Simulation summary

| Compound | Symmetry | Theory | Result |
|---|---|---|---|
| PtCrSe4 | C2/m | r2SCAN+rVV10 | sizes of spin moments (with spin-orbit coupling, Cr) 2.78 μB |
| TaCoNiZn | F-43m | DFT (r2SCAN) | sizes of spin moments (with spin-orbit coupling, Co) 1.42 μB; sizes of spin moments (with spin-orbit coupling, Ni) 0.58 μB; net spin moment (with spin-orbit coupling) 1.97 μB per formula unit |
| monoclinic MnPdTe4 | C2/m, #12 | r2SCAN+rVV10 | sizes of spin moments (with spin-orbit coupling, Mn) 3.70 μB; sizes of spin moments (with spin-orbit coupling, Te) 0.11 μB |
| orthorhombic Ta5MnRu6 | Immm, #71 | DFT (r2SCAN) | sizes of spin moments (with spin-orbit coupling, Mn) 3.99 μB; sizes of spin moments (with spin-orbit coupling, Ru) 0.36 μB; net spin moment (with spin-orbit coupling) 5.89 μB per formula unit |
| cubic TaCoRhZn | F-43m, #216 | DFT (r2SCAN) | sizes of spin moments (with spin-orbit coupling, Co) 1.46 μB; sizes of spin moments (with spin-orbit coupling, Rh) 0.15 μB |
| K2TlCeCl6 | P21/c | r2SCAN+U | sizes of spin moments (with spin-orbit coupling, Ce) 0.98 μB; net spin moment (with spin-orbit coupling) 0.99 μB per formula unit |
| cubic Fr2LiCeI6 | Fm-3m, #225 | r2SCAN+U | sizes of spin moments (with spin-orbit coupling, Ce) 1.02 μB; net spin moment (with spin-orbit coupling) 0.99 μB per formula unit |
| trigonal NaCoIO6 | P312, #149 | DFT (r2SCAN) | sizes of spin moments (with spin-orbit coupling, Co) 0.74 μB; net spin moment (with spin-orbit coupling) 1.00 μB per formula unit |
| tetragonal Sr2NiTaO6 | I4/m, #87 | r2SCAN+U | sizes of spin moments (with spin-orbit coupling, Ni) 1.05 μB |
| monoclinic Zn4MnTe5 | Cm, #8 | r2SCAN+rVV10 | sizes of spin moments (with spin-orbit coupling, Mn) 4.32 μB |
| monoclinic SrPaBr6 | C2/c, #15 | r2SCAN+rVV10 | sizes of spin moments (with spin-orbit coupling, Pa) 0.89 μB; net spin moment (with spin-orbit coupling) 0.93 μB per formula unit |
| tetragonal Ti4Nb3Sn | P4/mmm, #123 | DFT (r2SCAN) | sizes of spin moments (with spin-orbit coupling, Ti) 0.80 μB |
| tetragonal Am2VO4 | I4/mmm, #139 | r2SCAN+U | sizes of spin moments (with spin-orbit coupling, Am) 5.45 μB; sizes of spin moments (with spin-orbit coupling, V) 1.43 μB |
| tetragonal NiPdIO6 | P42nm, #102 | DFT (r2SCAN) | sizes of spin moments (with spin-orbit coupling, Ni) 1.51 μB; sizes of spin moments (with spin-orbit coupling, Pd) 0.22 μB; net spin moment (with spin-orbit coupling) 1.25 μB per formula unit |
| monoclinic ZnW2O6 | Cc, #9 | r2SCAN+U | sizes of spin moments (with spin-orbit coupling, W) 0.38 μB; net spin moment (with spin-orbit coupling) 0.96 μB per formula unit |
| monoclinic Na2NpO2F4 | C2/m, #12 | DFT (r2SCAN) | sizes of spin moments (with spin-orbit coupling, Np) 0.74 μB |